r2SCAN+rVV10 gives amorphous YLaHfOx (Y:La:Hf = 37:36:27) (remark: a learned potential made the glass) a dens. of 6.709 g/cc, an elastic modulus (E) of 106 GPa, an average cation coordination of 6.40, a mean bond length of 2.316 Å and a formation energy E_f of -3.78 eV per atom.
r2SCAN+rVV10 predicts that amorphous HfTaZrOx (Hf:Ta:Zr = 66:17:17) (remark: a learned potential made the glass) has a dens. of 8.429 g/cc, an elastic modulus (E) of 129 GPa, an average cation coordination of 6.33, a mean bond length of 2.093 Å and a formation energy E_f of -3.57 eV per atom.